1. Pt4Mo in I4/m, no. 87, -1% (001) biaxial strain: PET-OMat-S (machine-learned potential) lowest zone-center optical phonon frequency (negative if imaginary) 111.1 cm^-1
2. AgCu4Sr in R3m, no. 160: r2SCAN+SOC enthalpy of formation 0.1 eV/atom
3. Zn6Ti2Sc in P6/mmm, no. 191, in the ScZr2Zn6 lattice: GGA-PBEsol D(E) averaged from about 0.2 eV below to about 0.2 eV above EF 0.856 states/eV per atom
4. GaGeP in P3m1, no. 156: GGA-PBEsol orientationally averaged effective hole mass (harmonic average) 0.126 m_0, Hill shear modulus 51.50 GPa, modulus of elasticity (Hill average) 126.5 GPa, C11 153.7 GPa, C12 43.49 GPa
5. Tl2SCl6 in Fm-3m, no. 225: DFT-LDA enthalpy of formation -0.8 eV/atom
6. Ac2SeSBr2 in P-4m2, no. 115: GGA-PBEsol average volume per atom 32 Å³ per atom
7. ZnCs4P2 in R-3m, no. 166, +0.8% (0001) biaxial strain: r2SCAN meta-GGA average volume per atom 44 Å³ per atom
8. Ra3BaF8 in Pm-3m, no. 221: HSE06 hybrid DFT average volume per atom 21 Å³ per atom